{"formula": "ZrNi₂Zn", "sg": "P6₃/mmc", "xc": "phonons alone in r2SCAN, at 300 K", "electron MFP at 300 K from r²SCAN [nm]": 6.1}
{"formula": "Ti3NH4", "sg": "R-3m", "xc": "phonons alone in r2SCAN, at 300 K", "electron MFP at 300 K from r²SCAN [nm]": 6.6}
{"formula": "SrRhGeH", "sg": "P4/nmm", "xc": "phonons alone in r2SCAN, at 300 K", "electron MFP at 300 K from r²SCAN [nm]": 12.6}
{"formula": "Ti2GaN", "sg": "P63/mmc", "xc": "phonons alone in r2SCAN, at 300 K", "electron MFP at 300 K from r²SCAN [nm]": 7.7}
{"formula": "Li4Pd3Ag", "sg": "P-6m2", "xc": "phonons alone in r2SCAN, at 300 K", "electron MFP at 300 K from r²SCAN [nm]": 29.8}
{"formula": "SrLaPt₂Sb₂", "sg": "P6̄m2", "xc": "phonons alone in r2SCAN, at 300 K", "electron MFP at 300 K from r²SCAN [nm]": 6.7}
{"formula": "Th₂PoTe", "sg": "Fm3̄m", "xc": "phonons alone in r2SCAN, at 300 K", "electron MFP at 300 K from r²SCAN [nm]": 26.5}
{"formula": "Sc₄CS₃", "sg": "Cmmm", "xc": "phonons alone in r2SCAN, at 300 K", "electron MFP at 300 K from r²SCAN [nm]": 8.1}